Calculated properties

Compound & Symmetry & System & Theory & Remark & Result \\
\hline
C40 NbSi$_2$(0001) surface & - & 4.4 Å thick & LDA & doubtful: it includes the strain energy of another functional's geometry & surface energy per unit area 2.5 J/m² \\
Li4Mg4As3P & P-43m & - & PBEsol & - & ΔH$_f$ -0.7 eV atom⁻¹ \\